dissociation of adsorbed RuOF4 into adsorbed RuOF3 and F on B-precovered Ru(0001) (23.6 B atoms per nm²), 1.02 nm² cell; RPBE//rev-vdW-DF2 (remark: it may split as it lands; the layer has a lower arrangement that the search missed; the search may have missed a lower arrangement of the layer); energy barrier for the surface reaction from the adsorbed initial state 0.40 eV